First-principles data

## Cs2PuTa3O12 (R-3m)
r2SCAN shifted to the HSE06 gap results
refractive index at 589 nm (E ⊥ c): 2.31
index of refraction for c-polarized light (589 nm): 2.34

## NaBiGeCl6 (P42nm)
r2SCAN+rVV10 results
per-atom electron population of the occupied Cl(3p) states: 5.5
chlorine 3p band centre (filled states only, valence band top at zero): -2.51 eV

## Rb2ZnSnTe4 (I-42m)
r2SCAN+rVV10 results
m* of holes parallel to the (001) plane: 0.75 mₑ
effective hole mass along the crystallographic c axis: 0.96 mₑ

## La3Ge2 (P4/mbm)
r2SCAN results
d ln μ/d ln V of the magnetic moment μ: 0.75
K: 57.6 GPa

## CuEuO₆Se₂ (C2/c)
r2SCAN+U results
Eu 5d projected DOS at the Fermi level (states/eV per Eu atom): 0.030
Eu 4f projected DOS at the Fermi level (states/eV per Eu atom): 4.46
Cu 3d projected DOS at the Fermi level (states/eV per Cu atom): 1.44
Se 4p projected DOS at the Fermi level (states/eV per Se atom): 0.019
O 2p projected DOS at the Fermi level (states/eV per O atom): 0.10

## GaNaSTe (I2₁2₁2₁)
r2SCAN+rVV10 results
E(VB) − E(VB−1): 0.30 eV

## AgMg₅Rh₂ (Pbam)
r2SCAN results
Bader partial charge averaged over Mg sites: 1.51 e
Bader partial charge averaged over Rh sites: -2.82 e
Bader partial charge averaged over Ag sites: -1.91 e

## La₄STe₃ (R3̄m)
r2SCAN+rVV10 results
V/N: 31.5 Å3/atom

## Au₅Y (Cm)
r2SCAN results
reflectance at 450 nm: 58 %
reflectance at 550 nm: 55 %
reflectance at 633 nm: 53 %
reflectance at 650 nm: 53 %

## PtRh₂Zn₃ (P4/mmm)
r2SCAN results
hyperbolic bandwidth: 0.00 eV
average imaginary part of the interband relative permittivity (800–2500 nm): 24

## Co₂Fe₂GeSiV₂ (P4̄m2)
r2SCAN results
mean atoms-in-molecules (AIM) basin volume for V: 9.2 Å³
mean atoms-in-molecules (AIM) basin volume for Fe: 11.7 Å³
mean atoms-in-molecules (AIM) basin volume for Co: 11.4 Å³
mean atoms-in-molecules (AIM) basin volume for Ge: 13.8 Å³
mean atoms-in-molecules (AIM) basin volume for Si: 12.5 Å³

## NaSe₈Tl₂U₃ (R3m)
r2SCAN+rVV10 results
V/N: 33.2 Å3/atom

## La2Ni4AlSn3 (P-4m2)
r2SCAN results
NN Ni–Al separation: 2.54 Å
NN Ni–Sn separation: 2.54 Å
NN La–Sn separation: 3.34 Å

## F₆LiTiTl (P312)
HSE06 results
calculated minimum direct energy gap: 4.95 eV
calculated E_g^SOC: 4.89 eV
calculated minimum direct band gap with spin-orbit coupling: 4.94 eV

## As₂SZr₆ (C2/m)
r2SCAN results
S NQCC (absolute value): 2.70 MHz
maximum sulfur nuclear quadrupole resonance (NQR) frequency: 1.40 MHz

## Au₃Hf₂ (P4/nmm)
r2SCAN results
bare plasma frequency ω_pl: 3.18 eV
root-mean-square Fermi velocity: 5.02 ×10⁵ m/s
ρ_0 × λ: 25.6 ×10⁻¹⁶ Ω m²
ω_p,min: 1.15 eV
Drude plasma energy (maximum over directions): 3.81 eV
product of resistivity and electron mean free path along the most favourable axis: 17.9 ×10⁻¹⁶ Ω m²

## B₂NbRu₅Sc₂ (P4/mbm)
r2SCAN results
per-atom electron population of the occupied Sc(3d) states: 1.7
E_F-referenced center of mass of the occupied Sc 3d partial DOS: -2.08 eV
per-atom electron population of the occupied Nb(4d) states: 4.0
E_F-referenced center of mass of the occupied Nb 4d partial DOS: -2.81 eV
per-atom electron population of the occupied Ru(4d) states: 7.3
E_F-referenced center of mass of the occupied Ru 4d partial DOS: -2.47 eV

## C10H8CoN2S2 (C2/c)
r2SCAN+rVV10 shifted to the HSE06 gap results
RI at 589 nm (18° from the c axis): 1.78
index of refraction along b at a wavelength of 589 nm: 2.04
refractive index n at 27° from [100] (λ = 589 nm): 2.09

## RbTlZnBr4 (P21/m)
r2SCAN+rVV10 results
effective electron mass at 5° to the [101̄] direction: 0.45 mₑ
electron mass parallel to the b-axis: 0.75 mₑ
effective electron mass at 12° to the [101] direction: 1.8 mₑ

## MgPd₂Zn₂ (C2/m)
r2SCAN results
elastic constant C11: 197 GPa
elastic constant C12: 86.9 GPa
elastic constant C13: 63.9 GPa
elastic constant C22: 189 GPa
elastic constant C23: 62.7 GPa
elastic constant C33: 207 GPa

## AsLaPt (P6₃/mmc)
r2SCAN results
calculated bandgap: 0.00 eV

## Sn₂Te₃ (Pnma)
r2SCAN+rVV10 results
elastic constant C44: 15.1 GPa
elastic constant C55: 16.3 GPa
elastic constant C66: 14.7 GPa

## Ge₂Se₆Sn (C2/c)
r2SCAN+rVV10 results
calculated bandgap: 1.51 eV

## Ag₃Br₇Tc (Cm)
r2SCAN+rVV10 results
average electron effective mass: 7.50 mₑ